crystal & symmetry & case & method & remark & binding energy (positive if they attract) (Fermi level at the conduction band's bottom) [eV] \\
\hline
HfO2 & Pca21 & Si on Hf's site next to Ta on Hf's site & HSE06 hybrid DFT & some electrons of Si_Hf–Ta_Hf(-7) may be the host's own; Si_Hf–Ta_Hf(-7) may not be converged; some electrons of Ta_Hf(-5) may be the host's own; Ta_Hf(-5) may not be converged & -0.83 \\